* gas-phase reaction PMe2F → PMe2 + F: ωB97M-V//PBE0-D3(BJ) reaction enthalpy for bond cleavage at 298 K 505.7 kJ mol⁻¹, Gibbs free energy change of the reaction at 298 K and 1 bar 464 kJ mol⁻¹, Gibbs free energy change of the reaction at 500 K and 1 bar 436 kJ mol⁻¹, Gibbs free energy change of the reaction at 700 K and 1 bar 408 kJ mol⁻¹
* amorphous SiO2 with 4.1 OH per nm², reaction O-H* + MoO2Cl2 → O-MoO2Cl* + HCl at a full inhibitor layer of hexamethyldisilazane (bound by SiMe3(NHSiMe3) + H* → SiC3H9* + SiC3H11N; 2.8 per nm²), less one molecule per cell,, 1.45 nm² cell, gas at 10 Pa: transition-state theory on HSE06-D3(BJ)//r2SCAN+rVV10 (remark: not checked against measurements; one patch of a glass that a learned potential made; the slab has a lower form; with estimated vibrations) Arrhenius activation energy referenced to the adsorbed state at 400 °C 0.73 eV, log10(k/s⁻¹) from the adsorbed state at 400 °C 6.8, log10 of the reverse rate constant in s⁻¹ at 400 °C 8.5, EA (Arrhenius) for volatile product desorption at 400 °C 0.38 eV, log10 k_des (k_des in s⁻¹) for the gaseous product at 400 °C 12.2, base-10 logarithm of the reactive sticking coefficient, 400 °C -5.7
* AlN (P63mc), (10-10) cleavage through a layer of interstitial H, wurtzite structure, 6.47 H per nm² or 1 per primitive cell of the plane, neutral cell, cut between atomic planes 1.79 Å apart, with Al and N outermost on both sides, with H on the relaxed surface after cleaving: r²SCAN Bader charge on H 0.40 e, minimum H-N distance 1.025 Å, H height above the topmost host atom 0.83 Å, μ(H) 0.00 μ_B
* atomic H adsorbed on Al-terminated θ-CuAl2(001): optB88-vdW//rev-vdW-DF2 (remark: the same calculation in rev-vdW-DF2 missed its lab check) formation energy with H2(g) as the reference state -0.14 eV
* CSi (P63mc), (0001) double Shockley stacking fault (6,2), 4H polytype, Zhdanov numbers counted towards the Si face, under 2% tensile biaxial strain in the plane: LDA on r2SCAN geometries (remark: not checked against measurements) planar fault energy -2.9 mJ/m²
* bixbyite O3Y2, cerium replacing yttrium (Ce_Y), on the 8a site with 6 O neighbours at a mean 2.28 Å: r2SCAN with HSE06 band edges (remark: such peaks were too low in GaN; not checked against measurements) emission maximum assuming radiative hole capture by a center of charge 0 2.33 eV
* isolated neutral Sb–Tl atom pair, lowest electronic state found, spin-unrestricted: scalar-relativistic r2SCAN (remark: spin-contaminated, so the true ground state's may differ) N↑ − N↓ at 0.5 Å separation 0.00
* bare TiN(100), inhibitor layer of butanoic acid (bound by nPrCOOH → C4H7O2* + ½ H2), 1.78 nm² cell: RPBE//r2SCAN+rVV10 (remark: r2SCAN+rVV10 missed its lab check on layers' densities and losses; its electronic state is in doubt) ΔE per molecule added, θ = 0 → 0.6 nm⁻² -1.38 eV, ΔE per molecule added, θ = 0.6 → 1.1 nm⁻² -1.15 eV, ΔE per molecule added, θ = 1.1 → 1.7 nm⁻² -1.19 eV, ΔE per molecule added, θ = 1.7 → 2.2 nm⁻² -1.30 eV, ΔE per molecule added, θ = 2.2 → 3.4 nm⁻² -1.12 eV, ΔE per molecule added, θ = 3.4 → 3.9 nm⁻² -1.41 eV
* β-Si3N4(0001) with 6.0 NH2/nm² and 6.0 NH/nm², band of the symmetric N-H stretch of weakly hydrogen-bonded NH2 bonded to Si (9 modes per cell), 1.5 nm² cell: r2SCAN+rVV10 (remark: such values missed their lab check in r2SCAN+rVV10; rough for a hydrogen-bonded group) anharmonicity-corrected wavenumber (Morse model) 3340 cm⁻¹
* W (110), bare, reaction HfCl4 → HfCl3* + Cl* at a full inhibitor layer of diethyl sulfide (bound by Et2S → C2H5S* + C2H5*; 2.7 per nm²), 1.48 nm² cell: r2SCAN+rVV10 (remark: not checked against measurements) adsorbed-product state energy with respect to the isolated reactants -1.04 eV
* amorphous InGaZnO4 of low density (5.24 g/cm³), O atom (bonded to 3 In and 1 Ga; 2.66 Å from the defect) at interstitial H (charge +1; as a hydroxyl; nearest metals Zn at 2.4 Å, In at 2.6 Å, In at 2.9 Å, In at 3.1 Å and Ga at 3.2 Å): r²SCAN (remark: such values missed their lab check; a learned potential made the glass) nuclear quadrupole coupling constant C_Q of ¹⁷O -3.12 MHz, quadrupolar asymmetry 0.53
* Ru (0001), bare, H2 adsorbed, 1.01 nm² cell: optB88-vdW//r2SCAN+rVV10 (remark: not checked against measurements; the adsorbed molecule has a nearly broken bond) molecular ΔE_ads (negative for binding) -0.43 eV